1. MoOBr4_ads on molybdenum (110): rev-vdW-DF2 (remark: some starts fell apart, so it may be short-lived) shortest Mo_ads–Mo_surf distance 2.51 Å, shortest adsorbate-to-substrate Br–Mo bond distance 2.64 Å, shortest adsorbate-to-substrate O–Mo bond distance 2.10 Å, longest Mo-Br bond length in the adsorbate 2.83 Å, internal Mo-O bond length of the adsorbate 2.26 Å
2. TiCp(NH)Cl adsorbed on N/Ti-terminated TiN(100): rev-vdW-DF2 q_Bader(ads) -0.43 e, work-function difference between the surface with and without the adsorbate, one adsorbate per 1.07 nm² 0.21 eV, highest adsorbate normal-mode frequency (harmonic approximation) 3418 1/cm
3. IrAl [Pm-3m], self-supporting film (orientation (111), thickness 0.43 nm), thickness 5 atomic layers, two Al-terminated surfaces, T = 300 K, I ∥ [1-21]: PBEsol + non-self-consistent spin-orbit coupling on rescaled r2SCAN geometries (remark: not checked against measurements; very sensitive to the Fermi level) ballistic electrical conductance per unit transverse length 4.08 G₀/nm, Sharvin conductance per unit cross section GSh/A 0.733 ×10¹⁵ S/m², ballistic conductance per unit area normalised by its bulk value 2.36, conductivity relative to bulk at the same constant relaxation time 1.46
4. HF-treated amorphous InGaZnO4 (bare before treatment, 6.0 HF/nm² adsorbed), surface unit cell of 1.16 nm²: r2SCAN+rVV10 (remark: a rebuilt layer, which a real surface needn't reach; from a provisional projection; one patch of a glass that a learned potential made) back-bond strength as mean ICOHP before modification, In–O bonds that stay intact at surface In bonding to 1 added F -4.11 eV, bond-averaged ICOHP for intact back bonds from surface In with 1 added F to neighboring O, after modification -4.02 eV
5. gaseous RhH(PF3)⁺, doublet, cation of: hydrido(trifluorophosphine)rhodium: ωB97X-D3(BJ) net Hirshfeld charge on the Rh atom 0.62 e, net Hirshfeld charge on the H atom 0.02 e, Hirshfeld charge on the PF3 ligand 0.37 e, Hirshfeld spin population on the Rh atom 0.96, Hirshfeld spin population on the H atom -0.01, Hirshfeld spin population on the trifluorophosphine ligand 0.04
6. antipolar orthorhombic (Pbca) ZrO2 with Co on 6.25% of the cation sites and compensating vacancies on 3.12% of the O sites, stress-free, one quasi-random Zr30Co2O62 cell: r2SCAN meta-GGA (remark: not checked against measurements) relative energy with respect to the ferroelectric Pca2_1 phase -6.3 meV per formula unit
7. gas-phase dissociation SiHMe3⁺ → SiHMe2 + CH3⁺: ωB97M-V//ωB97X-D3(BJ) (remark: not checked against measurements) dissociation energy D_0 4.07 eV
8. gas-phase ligand-exchange reaction TaI5 + Al(CH3)2Cl → TaClI4 + Al(CH3)2I: r2SCAN-D4//ωB97X-D3(BJ) (remark: not checked against measurements) ΔH_rxn at 298 K -6.0 kJ/mol
9. alpha-Al2O3 [R-3c], S on O's site, net spin 1 μB at charge +1 and 0 μB at charge 0: r2SCAN + one-dimensional multiphonon theory with HSE06 coupling (remark: one charge is never the lowest (negative U); from an extrapolated curve; such values missed their lab check badly, and real capture can be far faster) σp (direct multiphonon, 300 K, q = 0) 2.5e-15 cm²
10. bare, distorted (100) surface of cubic TaN, Mo atom (in F6Mo; bonded to 6 F, and to N and Ta of the surface) of reacted MoF6 (split into F5Mo (on N and Ta) and F (on Ta)), adsorbed at an areal density of 0.65/nm²: PBEsol ΔSCF on r2SCAN+rVV10 geometries (remark: its lab check passed, but had no case like this; the thin slab distorts; the surface is metastable, as it has a lower form; the slab is probably too thin, so it may be 0.4 eV off; its calibration, in a metal, may not carry over; other products may be lower; less sure for a transition metal in a compound) molybdenum 3d5/2 electron binding energy below the Fermi level after calibration against a single experimental peak 229.66 eV
11. rhombohedral yttrium oxide fluoride [R-3m], S-for-O substitution: r2SCAN meta-GGA no. of unpaired electrons for defect charge +6 0.0, no. of unpaired electrons for defect charge +4 0.0, no. of unpaired electrons for defect charge +2 0.0, no. of unpaired electrons for defect charge 0 0.0, no. of unpaired electrons for defect charge -1 1, no. of unpaired electrons for defect charge -2 0.0
12. CCHCO(a) → CHC(a) + CO(a) on Ir(111) precovered with 4.8 × 10¹⁴ CH3C/cm², 1.03 nm² surface supercell: rev-vdW-DF2 (remark: this method missed its lab check on clean surfaces' barriers) activation energy from the adsorbed reactant 0.92 eV, Ea,rev (from separately adsorbed products) 0.93 eV, change in transition-state energy from the clean surface, with both energies relative to the gas 0.47 eV
13. the aqueous cleavage of the Si-O bond of Si(OH)3-OHf(OH)3 (a cluster model of a silicate of Hf) by HF with H3O⁺, 3 further explicit waters, etchant at 1 mol/L, its parts already together, associative path: ωB97M-V/SMD//B3LYP-D4 (remark: this method missed its lab check; includes the metal's uptake of water; the metal may hold too few waters; forms with a further bridge, which can be much lower, were left out) electronic complexation energy (reactant complex minus separated reactants) -183.7 kJ/mol, electronic energy of intermediate 1 (adduct) referenced to the infinitely separated reactants -160.1 kJ/mol, relative electronic energy of TS2 (2 H transfers, separated reactants as zero) -127.6 kJ/mol, ΔEel(separated reactants → adduct IM2) -173.9 kJ/mol, electronic energy of TS3 (Si-O bond cleavage) relative to the separated reactants -153.1 kJ/mol, electronic energy change from the isolated reactants to the product complex -167.5 kJ/mol
14. Hf-doped SrTiO3 perovskite (1 Hf replacing Ti per 4 f.u.), (111) film clamped to the lattice of SrRuO3, space group P1, pseudocubic axes a ≤ b ≤ c, single domain at 0 K and fixed strain: DFT (PBEsol) (remark: the same calculation in r2SCAN+rVV10 missed its lab check; functionals disagree over twofold along one direction; for one orientation of the dopants; the cell is polar, so this may be a frozen ferroelectric's response; omits the quantum motion that keeps real SrTiO3 non-polar) average total (electronic + ionic) dielectric constant 137, total (electronic + ionic) out-of-plane dielectric constant 148, static κ along the a axis 190, static dielectric constant along b 166, static εr along c 54.0
15. solid Mo(C9H14Si)(CO)3 (C9H14Si has SMILES C[Si](C)(C)c1ccccc1), molecular crystal, space group P-1, 2 formula units per primitive cell: PBE0-D4//rev-vdW-DF2 (remark: the same calculation in rev-vdW-DF2 missed its lab check on differences between like compounds) electronic sublimation energy (no vibrational corrections) 110.5 kJ/mol, subl. enthalpy (298 K, ΔE_static − 2RT approximation) 105.5 kJ/mol, dispersion component (D4) of the static energy of sublimation 103.2 kJ/mol
16. gas-phase reaction Mg(allyl)2 → Mg(allyl) + allyl: a collision-limit estimate on ωB97M-V//PBE0-D3(BJ) (remark: not checked against measurements) log10 of an upper bound on the high-pressure rate constant in s⁻¹ at 200 °C -6.0, log10 of an upper bound on the high-pressure rate constant in s⁻¹ at 300 °C -1.6, log10 of an upper bound on the high-pressure rate constant in s⁻¹ at 400 °C 1.5